Compound & Case & Method & Remark & Result \\
\hline
monolayer MoS2, with one top S in 16 missing & etch step HF(g) → F (on 1 Mo) + H (on 2 Mo) (HF splitting its H-F bond, starting over Mo and S), 1.40 nm² cell & r²SCAN+rVV10 & its k-points omit Γ, so the gap may be too wide & highest occupied level of the slab (before the step, relative to vacuum) -6.07 eV; lowest unoccupied level of the slab (before the step, relative to vacuum) -4.85 eV \\
bare GaN (11$\bar{2}$0) surface & reaction GeH4(g) → GeH3* + H* (dissociative adsorption; GeH3 goes to the Ga atom and H to the N atom) at two bonded surface atoms (bare Ga and bare N), 1.14 nm² surface cell & r²SCAN+rVV10 & its k-points omit Γ, so the gap may be too wide & highest occupied level of the slab (before the step, relative to vacuum) -6.20 eV; lowest unoccupied level of the slab (before the step, relative to vacuum) -3.12 eV \\
amorphous SiO$_2$ slab with 4.1 Si-bound CH$_3$ groups per nm² of surface & etch step (*O)3Si(CH3) + HF(g) + NH3(g) → (*O)2SiF(CH3) + *OH + NH3(g) (HF breaking the Si-O back bond, with NH3 as the proton's relay), four-coordinate Si site, Si-O = 1.62/1.64/1.67 Å and Si-C = 1.85 Å in the initial state, 1.62 Å bond dissociates, 1.45 nm² periodic cell & r²SCAN+rVV10 & may include the release of crowding strain; one patch of a glass that a learned potential made; one site of one small amorphous model & highest occupied level of the slab (after the step, with any gaseous product gone, relative to vacuum) -6.86 eV; lowest unoccupied level of the slab (after the step, with any gaseous product gone, relative to vacuum) -1.12 eV; change in the cell's outward dipole (after the step, with any gaseous product gone, from the surface before the step) 0.04 e Å \\
(0001)-oriented 4H-SiC whose topmost Si atoms each carry one OH & etch step (*C)3Si(OH) + HF(g) + H2O(g) → (*C)3SiF + H2O(g) + H2O(g) (HF replacing OH, with H2O as the proton's relay), 0.98 nm² supercell & r²SCAN+rVV10 & on the hexagonally stacked one of this polytype's two terraces & highest occupied level of the slab (before the step, relative to vacuum) -5.79 eV; lowest unoccupied level of the slab (before the step, relative to vacuum) -3.01 eV; highest occupied level of the slab (after the step, with any gaseous product gone, relative to vacuum) -5.90 eV; lowest unoccupied level of the slab (after the step, with any gaseous product gone, relative to vacuum) -3.13 eV \\
Si(100)-(2×1), with one Cl on each dimer atom & etch step Cl2(g) → Cl (on a further Si) + Cl (on a further Si), with the surface's Si-Si parted (the first reaction of Cl2 near the C-Si back bond of (*Si)2CCl2; once the site has reacted with 1 Cl2; C in place of the reacting Si atom), 1.18 nm² cell & r²SCAN+rVV10 & includes the strain of a crowded layer; its k-points omit Γ, so the gap may be too wide & highest occupied level of the slab (before the step, relative to vacuum) -6.20 eV; lowest unoccupied level of the slab (before the step, relative to vacuum) -4.69 eV \\
fluorinated α-Al2O3(0001), with 15.3 bridging F per nm² & etch step *AlF3 + *O + HF(g) + H2O(g) → *AlF3-F + *O-H + H2O(g) (HF splitting its H-F bond over AlF3 and O, with H2O as the proton's relay), 1.37 nm² supercell & r²SCAN+rVV10 & a surface atom is also pulled from its site & highest occupied level of the slab (after the step, with any gaseous product gone, relative to vacuum) -8.60 eV; lowest unoccupied level of the slab (after the step, with any gaseous product gone, relative to vacuum) -1.75 eV; change in the cell's outward dipole (after the step, with any gaseous product gone, from the surface before the step) 0.10 e Å \\
amorphous HfO2 with 6.7 F per nm² & inhibitor layer of (dimethylamino)trimethylsilane (bound by SiMe3(NMe2) + F* → C2H6N* + SiC3H9F), 1.19 nm² cell, 0.8 molecules per nm² & r²SCAN+rVV10 & one patch of a glass that a learned potential made; the slab has a lower form; this layer may not form & highest occupied level of the slab (relative to vacuum) -6.65 eV; lowest unoccupied level of the slab (relative to vacuum) -2.32 eV \\
clean bixbyite In$_2$O$_3$(111) & surface unit cell of 1.78 nm² & r²SCAN+rVV10 & - & highest occupied level of the slab (relative to vacuum) -6.50 eV; lowest unoccupied level of the slab (relative to vacuum) -5.09 eV \\
H-covered AlN(0001)-2×2 with N adatoms & neutral Y atom on Al's site, 1.00 nm² surface cell & r²SCAN+rVV10 & its k-points omit Γ, so the gap may be too wide & highest occupied level of the slab (with Y in the top atomic layer (a covered site), relative to vacuum) -5.67 eV; lowest unoccupied level of the slab (with Y in the top atomic layer (a covered site), relative to vacuum) -2.70 eV; highest occupied level of the slab (with Y in the top atomic layer (a site that bears an adatom), relative to vacuum) -5.26 eV; lowest unoccupied level of the slab (with Y in the top atomic layer (a site that bears an adatom), relative to vacuum) -1.67 eV \\
H-covered AlN(0001) & neutral In atom on Al's site, H on three top atoms in four, 1.00 nm² cell & r²SCAN+rVV10 & includes a rearrangement of the surface; its k-points omit Γ, so the gap may be too wide & highest occupied level of the slab (with In in the third atomic layer, relative to vacuum) -8.03 eV; lowest unoccupied level of the slab (with In in the third atomic layer, relative to vacuum) -4.21 eV; highest occupied level of the slab (with In in the fifth atomic layer, relative to vacuum) -8.11 eV; lowest unoccupied level of the slab (with In in the fifth atomic layer, relative to vacuum) -4.33 eV \\
hydroxylated monoclinic ZrO2(-111), with 4.5 bridging OH per nm² & full inhibitor layer of butylphosphonic acid (bound by BuPO3H2 + OH* → PC4H10O3* + H2O), 1.33 nm² cell, 4.5 molecules per nm² & r²SCAN+rVV10 & - & highest occupied level of the slab (relative to vacuum) -5.82 eV; lowest unoccupied level of the slab (relative to vacuum) -1.47 eV \\
a-Si$_2$N$_2$O with coverages of 1.7 nm⁻² for NH$_2$, 3.4 nm⁻² for OH and 3.4 nm⁻² for NH & etch step (*NH)2(*O)SiF + HF(g) + HF(g) → (*NH)(*O)SiF2 + *NH2 + HF(g) (HF breaking the Si-N back bond, with a second HF as the proton's relay), starting coordination of the Si site: 1 F at 1.59 Å + 1 O at 1.64 Å + 2 N at 1.69, 1.71 Å, scissile bond 1.71 Å, A$_{cell}$ = 1.18 nm² & r²SCAN+rVV10 & its edge-sharing tetrahedra may be unusually reactive; one patch of a glass that a learned potential made; one site of one small amorphous model; the surface is metastable, as it has a lower form & highest occupied level of the slab (after the step, with any gaseous product gone, relative to vacuum) -5.51 eV; lowest unoccupied level of the slab (after the step, with any gaseous product gone, relative to vacuum) -1.10 eV; change in the cell's outward dipole (after the step, with any gaseous product gone, from the surface before the step) 0.02 e Å \\
Ge(110) with a monolayer of H (one on each outermost Ge atom) & etch step (*Ge)(*GeH)2GeH + H2O(g) → (*Ge)(*GeH)GeH(OH) + *GeH2 (H2O breaking the Ge-Ge chain bond), 1.36 nm² supercell & r²SCAN+rVV10 & its k-points omit Γ, so the gap may be too wide & highest occupied level of the slab (before the step, relative to vacuum) -4.97 eV; lowest unoccupied level of the slab (before the step, relative to vacuum) -2.84 eV \\
(0001)-oriented AlN whose top aluminum layer is 75% NH$_2$-capped and 25% NH$_3$-capped & etch step *Al + *NH2 + HF(g) + H2O(g) → *Al-F + H2O(g) + NH3(g) (HF turning NH2 into NH3, with H2O as the proton's relay), 1.00 nm² supercell & r²SCAN+rVV10 & one edge is a state of the slab's back; the polar slab has an unscreened field & highest occupied level of the slab (before the step, relative to vacuum) -5.24 eV; lowest unoccupied level of the slab (before the step, relative to vacuum) -2.39 eV; highest occupied level of the slab (after the step, with any gaseous product gone, relative to vacuum) -5.42 eV; lowest unoccupied level of the slab (after the step, with any gaseous product gone, relative to vacuum) -2.77 eV \\
amorphous Si$_3$N$_4$, surface groups: 4.3 NH$_2$/nm² + 4.3 NH/nm² & inhibitor layer of pinacolborane (bound by HBpin + H* → BC6H12O2* + H2), 1.16 nm² surface unit cell, packing density 0.9 molecules/nm² & r²SCAN+rVV10 & one patch of a glass that a learned potential made; the slab has a lower form & highest occupied level of the slab (relative to vacuum) -4.36 eV; lowest unoccupied level of the slab (relative to vacuum) -0.60 eV \\
hydroxyl-covered wurtzite ZnO(0001) (bridging OH coverage 5.6 nm⁻²) & full inhibitor layer of (dimethylamino)trimethylsilane (bound by SiMe3(NMe2) + H* → SiC3H9* + C2H7N), 1.44 nm² surface unit cell, packing density 2.8 molecules/nm² & r²SCAN+rVV10 & this layer may not form & highest occupied level of the slab (relative to vacuum) -4.99 eV; lowest unoccupied level of the slab (relative to vacuum) -3.34 eV \\
amorphous Ta$_2$O$_5$ film surface with an areal OH density of 4.7/nm² & inhibitor layer of pyridine (bound by pyridine → pyridine*), 1.27 nm² surface unit cell, packing density 0.8 molecules/nm² & r²SCAN+rVV10 & one patch of a glass that a learned potential made; the slab has a lower form & highest occupied level of the slab (relative to vacuum) -6.48 eV; lowest unoccupied level of the slab (relative to vacuum) -2.77 eV \\
OH-terminated wz-CoO(0001), 5.7 bridge-bonded OH per nm², a model for cobalt's native oxide & inhibitor layer of (dimethylamino)trimethylsilane (bound by SiMe3(NMe2) + H* → SiC3H9* + C2H7N), 1.40 nm² surface unit cell, packing density 0.7 molecules/nm² & r²SCAN+rVV10 & this layer may not form & highest occupied level of the slab (relative to vacuum) -4.14 eV; lowest unoccupied level of the slab (relative to vacuum) -3.21 eV \\
Si$_{0.5}$Ge$_{0.5}$(100)-(2×1):Cl (one Cl per dimer atom) & etch step (*Ge)(*Si)GeCl2 + HCl(g) → (*Si)GeCl3 + *GeH (HCl breaking the Ge-Ge back bond; once the site has reacted with 1 Cl2), at the Ge that starts bonded to Cl at 2.18, Cl at 2.27, Si at 2.44 and Ge at 2.52 Å, whose 2.52 Å bond breaks, 1.22 nm² cell & r²SCAN+rVV10 & includes the strain of a crowded layer; its k-points omit Γ, so the gap may be too wide; one random arrangement of the alloy & highest occupied level of the slab (before the step, relative to vacuum) -6.28 eV; lowest unoccupied level of the slab (before the step, relative to vacuum) -4.86 eV \\